formula; symmetry; case; functional; E_vac − E_VBM [eV]
(01-1) MgV4O10 surface; P-1; outermost layer O (out of VO), subsurface V (out of VO) and O, from the bulk band edges; HSE06; 8.45
(010) SrPdO3 surface; C2221; outermost layer half a plane of Sr2O2, subsurface 2 O, from the bulk band edges; r²SCAN; 4.83
(001) SrFeF5 surface; P21/c; outermost layer F, subsurface F and F, from the bulk band edges; HSE06; 10.08
Ba2ZnO3; C2/c; (10-1) surface, ending in BaZn over BaO2, from the bulk band edges; HSE06; 4.21
(-111) C13H13AgN4O3S surface; P-1; outermost layer half a plane of H, subsurface CH, from the bulk band edges; HSE06; 6.10
C14H8N2O6U; P-1; (01-2) surface, ending in O over H, from the bulk band edges; r2SCAN+rVV10; 6.09
(10-11) SrCa2P2 surface; P-3m1; outermost layer Ca, subsurface P, from the bulk band edges; HSE06; 3.57
Ag3AuS2; R32; (10-11) surface, ending in Ag over S, from the bulk band edges; r²SCAN; 5.76
weberite-type La3TaO7; Cmcm; (001) surface, ending in La2O3 over 2 O, from the bulk band edges; r²SCAN; 4.22
MgZnSi2As4; I-4; (001) surface, ending in half a plane of As over MgSi, from the bulk band edges; r²SCAN; 5.45
(001) KCaBr3 surface; Pnma; outermost layer 2 Br, subsurface Br, from the bulk band edges; r2SCAN+rVV10; 7.28
MgZn2S3; Imm2; (132) surface, ending in MgZn2S3 over MgZn2S3, from the bulk band edges; r²SCAN; 6.47